Sn₂GeSe₆ (C2/m), nanosheet, thickness of 3 layers; PBE+D3(BJ); ⟨dNN⟩ 2.645 Å; thickness excluding van der Waals radii 15.32 Å; mean interlayer distance 6.017 Å
MoGeSi (I4mm), (110) surface, thickness t = 9.3 Å; GGA-PBE; ⟨dNN⟩ 2.565 Å; film thickness t from the outermost nuclear positions 7.180 Å; shortest nearest-neighbor distance 2.517 Å
TaSi₂, (0001) surface slab, about 9 Å thick, with niobium in place of the outermost tantalum; GGA-PBEsol; ⟨dNN⟩ 2.563 Å; thickness excluding van der Waals radii 6.635 Å; shortest interatomic distance between a substituted site and the remainder of the film 2.532 Å
La₂SSe₂ (P6̄m2), (112̄0) surface, thickness t = 7.0 Å; GGA-PBE; ⟨dNN⟩ 2.805 Å; film thickness t from the outermost nuclear positions 4.759 Å; shortest nearest-neighbor distance 2.614 Å
PdNi2 (C2/c), (001) surface, 8.4 Å film; GGA-PBEsol; ⟨dNN⟩ 2.490 Å; film thickness t from the outermost nuclear positions 6.422 Å; shortest nearest-neighbor distance 2.473 Å
TaBiSe₄ (P2/m), nanosheet, thickness of 2 layers; PBE+D3(BJ); ⟨dNN⟩ 2.612 Å; thickness excluding van der Waals radii 9.213 Å; mean interlayer distance 5.929 Å
CuPtO₂ (Pmna), (110) surface, thickness t = 4.9 Å; GGA-PBEsol; ⟨dNN⟩ 1.899 Å; film thickness t from the outermost nuclear positions 3.169 Å; shortest nearest-neighbor distance 1.849 Å
Au₂RbK (Fm3̄m), (110) surface, thickness t = 14.5 Å; GGA-PBE; ⟨dNN⟩ 3.500 Å; film thickness t from the outermost nuclear positions 11.90 Å; shortest nearest-neighbor distance 3.437 Å
hexagonal ZnTe (P6₃mc), (101̄0) surface, thickness t = 7.5 Å; GGA-PBE; ⟨dNN⟩ 2.596 Å; film thickness t from the outermost nuclear positions 5.507 Å; shortest nearest-neighbor distance 2.551 Å
Al₃N₂As (Imm2), (100) surface, thickness t = 6.6 Å; GGA-PBE; ⟨dNN⟩ 1.947 Å; film thickness t from the outermost nuclear positions 6.488 Å; shortest nearest-neighbor distance 1.816 Å
SiP (C2/m), sheet, 1 layer; rVV10; ⟨dNN⟩ 2.289 Å; thickness excluding van der Waals radii 4.718 Å; lattice constant a 3.554 Å; lattice parameter b 20.65 Å
InTe, (001) surface slab, about 9 Å thick, with cadmium in place of the outermost indium; GGA-PBE; ⟨dNN⟩ 3.044 Å; thickness excluding van der Waals radii 6.245 Å; shortest interatomic distance between a substituted site and the remainder of the film 2.965 Å
PbSnNF (Pmm2), sheet, 3 layers; rev-vdW-DF2; ⟨dNN⟩ 2.275 Å; thickness excluding van der Waals radii 12.74 Å; mean interlayer distance 5.083 Å
GeSc2Te4 (I-4m2), (100) surface, 5.8 Å film; GGA-PBEsol; ⟨dNN⟩ 2.757 Å; film thickness t from the outermost nuclear positions 3.666 Å; shortest nearest-neighbor distance 2.722 Å
SnSi3C4 (P3m1), (11-20) surface, 6.4 Å film; GGA-PBEsol; ⟨dNN⟩ 1.850 Å; film thickness t from the outermost nuclear positions 5.611 Å; shortest nearest-neighbor distance 1.760 Å
AlBN2 (P3m1), (11-20) surface, 7.1 Å film; GGA-PBEsol; ⟨dNN⟩ 1.593 Å; film thickness t from the outermost nuclear positions 6.006 Å; shortest nearest-neighbor distance 1.437 Å